Ba4MnSn3O12 (space group Im-3m), for T = 600 K by r²SCAN+U => median free path (heat carriers) 14 nm, median speed (heat carriers) 3.2 km/s, median lifetime (heat carriers) 5.0 ps
Ga3AsSe3 (space group Cm), holes by HSE06 + SOC => Seebeck coefficient at 600 K (doping 1e+18 per cm³) 649 μV/K, Seebeck coefficient at 600 K (doping 1e+19 per cm³) 450 μV/K, Seebeck coefficient at 600 K (doping 1e+20 per cm³) 252 μV/K, Seebeck coefficient at 600 K (doping 1e+21 per cm³) 63 μV/K
magnesium perchlorate (space group P2_1/c) by r²SCAN => electronic permittivity 2.30, ionic permittivity 2.22, refractive index 1.52, birefringence 0.006, reflectance below the gap 0.042, electronic polarisability 10.2 Å³ per formula unit
BaMo3O10 (space group P21/c) by HSE06 => electronic permittivity 4.11, refractive index 2.03, birefringence 0.217, reflectance below the gap 0.115, electronic polarisability 23.6 Å³ per formula unit